Calculated properties

We ran r2SCAN on Ca1 Y2 Zn3 (space group No. 123) and found that its unscreened plasma frequency is 3.96 eV, its square root of the mean-square Fermi velocity is 4.50 ×10⁵ m/s, its ρ<sub>0λ</sub> product is 14.9 ×10⁻¹⁶ Ω m², its lowest Drude plasma frequency is 3.38 eV, its maximum plasma frequency is 4.23 eV and its best-axis ρλ is 13.4 ×10⁻¹⁶ Ω m².